formula	space group	system	method	remark	result
hexagonal Nb$_4$AlC$_2$P	P$\bar{6}$m2	(11$\bar{2}$0) face, 7.9 Å film	HSE	doubtful: it includes the strain energy of another functional's geometry	surface energy per unit area 2.75 J/m²
tetragonal Ti$_2$NbCN$_2$	I4/mmm	(110) face, 8.6 Å film	r²SCAN	-	mean nearest-neighbor separation 2.058 Å; vertical distance between the film's topmost and bottommost nuclei 6.813 Å; minimum interatomic distance 1.969 Å
cubic Rb$_2$NbCl$_6$	Fm$\bar{3}$m	vanadium at the Nb position, 1 in 4	GGA-PBEsol	-	substitution energy E$_{sub}$ -0.32 eV
monoclinic NaLiH$_2$S$_2$	C2	$\mathrm{Li_{Na}}^{0}$, 24-atom cell, from the pure elements	MACE-MPA-0 (machine-learned potential)	-	formation energy -0.02 eV
monoclinic YLu$_3$Sc$_4$In$_2$N$_{10}$	C2	-	r²SCAN	-	orientationally averaged effective hole mass (harmonic average) 0.459 mₑ; mixing energy relative to Y$_2$Sc$_2$InN$_5$ and Lu$_2$Sc$_2$InN$_5$ in the C2 structure -2.136 meV/atom
trigonal SrMgAg$_2$In$_2$	P$\bar{3}$m1	(11$\bar{2}$0) face, 9.4 Å film	HSE	doubtful	density of states within about 0.2 eV of the Fermi energy 0.508 states/eV per atom
TaNb4Mn5	P4/mmm	(101) surface, 11.9 Å film	N12	-	vacuum work function 3.47 eV
Ti5NiGa4	P4/mmm	(101) surface, 11.0 Å film	r²SCAN	-	vacuum work function 4.09 eV
orthorhombic GaSF	Pnnm	$\mathrm{Sb_{S}}$, 1 in 8	rVV10	doubtful: the moment doesn't fit the electron count, so bands are partly filled on this k-mesh	net spin magnetic moment per cell 0.778 μB; maximum local spin moment 0.165 μB
NbRu2Ni	P4/mmm	-	v2-sregTM	-	density of states within about 0.4 eV of the Fermi energy 0.815 states/eV per atom
BaHSeI	Cmc21	-	r²SCAN	-	theoretical energy gap 3.71 eV
Nb2VAu2	I4/mmm	Ti substituting for V, 1 in 5	HSE	-	substitution energy E$_{sub}$ 0.20 eV
orthorhombic LiCNS	Pnma	$\mathrm{Te_{S}}$, 1 in 16	HSE	-	unit-cell edge length a 12.86 Å; unit-cell edge length b 3.725 Å; c 5.312 Å; average distance from the impurity site to its closest neighbour 2.008 Å; per-atom volume change ΔV/V$_0$ 3.013 %
BaZn	Pm-3m	(110) surface, 11.3 Å film	GGA-PBEsol	-	density of states within about 0.2 eV of the Fermi energy 0.852 states/eV per atom
monoclinic In$_5$GaTeSe$_5$	Cm	atomically thin sheet, 1 layer	PBEsol+D3(BJ)	doubtful	EA 4.39 eV
tetragonal CaNbRh$_2$	P4/mmm	(110) face, 11.1 Å film	GGA-PBEsol	-	surface energy per unit area 1.44 J/m²